crystal, space group, method, remark, result
Al2AsSb region 0.8 µm thick with a doping level of 1 × 10¹⁵ cm⁻³, -, VASP (mBJ), an upper limit, log10 of the tunneling current at the breakdown voltage -20 A/cm²
RaPdP, P21/c, r²SCAN, -, density 7.58 g cm⁻³; decomposition energy (negative if stable) -104 meV atom⁻¹; atomization energy per atom 3.98 eV atom⁻¹